{"compound": "InScO3", "space_group": "R3c", "method": "r2SCAN", "formation energy [eV per atom]": -2.81}
{"compound": "Ca2OTe", "space_group": "I-42d", "method": "HSE06", "formation energy [eV per atom]": -2.25}
{"compound": "ordered In0.6Ga0.4P0.6As0.4", "space_group": "Imm2", "method": "HSE06", "remark": "doubtful: it includes the strain energy of another functional's geometry", "formation energy [eV per atom]": -0.38}
{"compound": "CuSnPTe", "space_group": "R3m", "method": "HSE06", "formation energy [eV per atom]": -0.13}
{"compound": "YInSSe", "space_group": "R3m", "method": "WC", "remark": "doubtful: it includes the strain energy of another functional's geometry", "formation energy [eV per atom]": -1.36}
{"compound": "YCuZn", "space_group": "Cmcm", "method": "PET-OMAD-S (machine-learned potential)", "formation energy [eV per atom]": -0.32}
{"compound": "Ga2AlN2As", "space_group": "Imm2", "method": "PBEsol", "formation energy [eV per atom]": -0.47}
{"compound": "K2TiTaO6", "space_group": "Fm-3m", "method": "MS2", "formation energy [eV per atom]": -2.60}
{"compound": "CoNi2Cu", "space_group": "R-3m", "method": "r2SCAN+rVV10", "remark": "doubtful: it includes the strain energy of another functional's geometry", "formation energy [eV per atom]": 0.02}
{"compound": "SrCaLa2Cu", "space_group": "P4/mmm", "method": "optB86b-vdW", "remark": "doubtful: it includes the strain energy of another functional's geometry", "formation energy [eV per atom]": 0.10}
{"compound": "In4AlGaAs4Sb2", "space_group": "P1", "method": "HSE06", "formation energy [eV per atom]": -0.34}
{"compound": "aluminum selenide", "space_group": "R-3c", "method": "PET-OMat-S (machine-learned potential)", "formation energy [eV per atom]": -0.76, "observed": "Al2Se3 (phase not stated): formation enthalpy = -129 kcal/mol, or -1.119 eV/atom (298 K)"}
{"compound": "yttrium sulfide", "space_group": "P-3m1", "method": "HSE06", "formation energy [eV per atom]": -2.24, "observed": "Y2S3 (P21/m): formation enthalpy = -1180 kJ/mol (298 K)"}
{"compound": "GaAlNSb", "space_group": "Cc", "method": "HSE06", "formation energy [eV per atom]": -0.32}
{"compound": "Pb2GaNbO6", "space_group": "P4/mmm", "method": "BEEF-vdW", "formation energy [eV per atom]": -1.90}
{"compound": "Si2C3", "space_group": "C2/m", "method": "MACE-MPA-0 (machine-learned potential)", "remark": "doubtful: it relaxed to a cell whose proportions differ from the given one's by over 8%", "formation energy [eV per atom]": 0.57}